Computed values

We ran vdW-DF-cx on TlHCl2 (P21/m) (remark: doubtful: it relaxed to a cell whose proportions differ from the given one's by over 8%) and found that its average volume per atom is 26.7 Å³/atom.